Computed values

We ran r2SCAN+rVV10 on KClF4 (space group I4/mcm) and found that its calculated density is 2.58 g/cc, its energy relative to competing phases is -95 meV/atom and its atomization energy per atom is 2.56 eV atom⁻¹.